Computed values

At the DD-r2SCANH level, P4 S3 (Pnma, no. 62) shows a theoretical band gap of 3.9 eV. According to DFT-r2SCAN, O in an interstitial position in Al4 Zr5 (P6_3/mcm, no. 193) has an O binding energy (one added atom) of 4.70 eV, a volume occupied by a single inserted O atom of 4.5 Å^3 and a change in total magnetization of the cell upon insertion of one O atom of 0.00 Bohr magnetons. According to r2SCAN+U, a (001)-oriented Cu2 O3 Sr1 surface (Cmmm, no. 65) has a surface energy σ of 0.8 J/m². According to DFT-r2SCAN, Fe6 Ga6 Hf1 (Immm, no. 71) has a theoretical band gap of 0.0 eV. According to DFT-r2SCAN, CaGeO3 garnet has an electron density-of-states effective mass of 0.42 m_0, a m*_DOS,h of 8.38 m_0, a minimum interband spacing to the next-higher band over near-edge electron states of 1.55 eV, a m*_e along the lightest axis of 0.43 m_0, a maximum directional electron effective mass of 0.44 m_0 and an energy separation between the CBM and the opposite-spin conduction band edge of 0.00 eV. At the HSEsol level, As1 Cu16 P1 Se24 Sn7 Te7 Zn8 (Cm, no. 8) shows a ΔE_f of -0.4 eV atom⁻¹. According to DFT-r2SCAN, Mg3 Si2 Y4 (Amm2, no. 38) has a ΔE_f of -0.3 eV atom⁻¹. According to r2SCAN+rVV10, the (001) surface of Ta6NbPdSe (P4/nmm) has a WF of 3.9 eV. According to r2SCAN+rVV10, Cd1 Mg1 Te2 (Pna2_1, no. 33) has a bulk modulus B of 40 GPa. At the r2SCAN+rVV10 level, CdIn10SnTe12Se6 (P1) shows a shear modulus μ of 9 GPa and an E-modulus of 24 GPa. At the DFT-r2SCAN level, Rb2NiAs2 (Cmcm) shows a bulk modulus B of 22 GPa. At the r2SCAN+rVV10 level, CH3NH3TlGe2Br6 (R3, no. 146) shows a crystal density of 4.01 g/cm³ and a cohesive energy of the solid of 3.24 eV atom⁻¹.